Computed values

With r2SCAN+rVV10, we obtain for C7H14N4O5S (P1) a hole mass (at 5° from b) of 5.2 m_e and a hole mass (at 10° from the normal to the bc plane) of 49 m_e.
Calculations on IrRhNb2 (P4/mmm) with r²SCAN yield an interband ε2 (0.5 eV) of 42, an interband ε2 (0.75 eV) of 26, an interband ε2 (1 eV) of 18, an interband ε2 (1.25 eV) of 10, an interband ε2 (1.5 eV) of 13 and an interband ε2 (2 eV) of 30.
With r²SCAN, we obtain for Ir5W4Ta (P4/mmm) a plasma frequency of 7.00 eV, a rms Fermi velocity of 7.71 ×10⁵ m/s, a resistivity times mean free path of 8.09 ×10⁻¹⁶ Ω m², a lowest plasma frequency of 5.64 eV, a highest plasma frequency of 7.58 eV and a resistivity times mean free path along best axis of 6.76 ×10⁻¹⁶ Ω m².
With r2SCAN shifted to the HSE06 gap + SOC, we obtain for Tl3BiF6 (C2/m) a refractive index at 589 nm (at 19° from c) of 1.90, a refractive index at 589 nm (along b) of 1.92 and a refractive index at 589 nm (at 54° from a) of 1.93.
With r²SCAN, we obtain for RhSrSi2 (R-3m) a states at the Fermi level per eV per atom of its element (Sr 4d) of 0.48, a states at the Fermi level per eV per atom of its element (Rh 4d) of 0.72 and a states at the Fermi level per eV per atom of its element (Si 3p) of 0.50.
With r2SCAN shifted to the HSE06 gap, we obtain for PuLiKS3 (Cmcm) a calculated onset above band gap of 0.60 eV, an onset of direct absorption at 10 per μm of 2.21 eV, a direct absorption at 589 nm of 0.27 per μm and an efficiency of an ideal solar cell 0.5 μm thick by direct absorption of 14.0 %.
With r²SCAN, we obtain for NaLi3Rh2O6 (C2/m) a calculated band gap of 0.00 eV.
Calculations on Ta2FePd (P4/mmm) with r²SCAN yield a mean Bader basin volume (Ta) of 14.8 Å³, a mean Bader basin volume (Fe) of 13.2 Å³ and a mean Bader basin volume (Pd) of 18.2 Å³.
Calculations on Fe5Ta4Ti (P4/mmm) with r²SCAN yield a site moments (Ti) of -0.67 μB.
With r²SCAN, we obtain for PtIrRuV (Pmmm) a states at Fermi level with spin-orbit coupling of 0.44 per eV per atom and a cohesive energy with spin-orbit coupling of 6.01 eV/atom.
With r²SCAN, we obtain for Zn3Au4AgCa2 (P-4m2) a states at Fermi level with spin-orbit coupling of 0.36 per eV per atom.
Calculations on Co6HfP4 (P-6m2) with r²SCAN yield a volume of 11.3 Å³ per atom.